| compound | space group | theory | remark | result |
|---|---|---|---|---|
| Bi2ScO4F | C2/m | PBEsol | doubtful | mh* (harmonic average over directions) 0.956 mₑ |
| Ag2WTe4 | I-42m | r2SCAN+rVV10 | - | mh* (harmonic average over directions) 0.494 mₑ |
| Sn2Hg2ZnS5 | R3m | PBEsol | doubtful: the gap is so narrow that the bands may be inverted | mh* (harmonic average over directions) 0.234 mₑ |
| BeZnSn2As4 | I-4 | PBEsol | - | mh* (harmonic average over directions) 0.079 mₑ; shear modulus (VRH average) 37.34 GPa; isotropic Young's modulus in the Voigt–Reuss–Hill (VRH) scheme 93.79 GPa; elastic modulus C11 97.01 GPa; elastic modulus C12 48.15 GPa |
| BaHN | Pnma | r2SCAN+D3(BJ) | doubtful | mh* (harmonic average over directions) 0.930 mₑ |
| SrPbS2O8 | P-3m1 | r2SCAN | - | mh* (harmonic average over directions) 1.458 mₑ |
| Li2SnS3 | Imm2 | r2SCAN | - | mh* (harmonic average over directions) 1.308 mₑ |
| Sc2ZnO4 | R3m | r2SCAN+D3(BJ)-ATM | - | mh* (harmonic average over directions) 1.120 mₑ |
| Rb2YScSe4 | P2/m | mTASK | - | mh* (harmonic average over directions) 0.559 mₑ |
| ordered Mg0.2Cd0.8S | Imm2 | r2SCAN+D3(BJ) | - | mh* (harmonic average over directions) 0.471 mₑ |
| RbLiHgTe | F-43m | r2SCAN | - | mh* (harmonic average over directions) 0.594 mₑ |
| YInN2 | I41/amd | r2SCAN | - | mh* (harmonic average over directions) 0.634 mₑ; shear modulus (VRH average) 102.2 GPa; isotropic Young's modulus in the Voigt–Reuss–Hill (VRH) scheme 255.7 GPa; elastic modulus C11 273.1 GPa; elastic modulus C12 91.20 GPa |
| BaSn2S3 | I4/mmm | PBEsol | doubtful: the gap is so narrow that the bands may be inverted | mh* (harmonic average over directions) 0.092 mₑ |
| K2AgPO4 | I-42m | r2SCAN | - | mh* (harmonic average over directions) 1.730 mₑ |
| BaCa4O5 | C2/m | r2SCAN+D3(BJ) | - | mh* (harmonic average over directions) 1.071 mₑ |
| Au2HgSiS3Te | Cm | mBEEF | - | mh* (harmonic average over directions) 0.458 mₑ |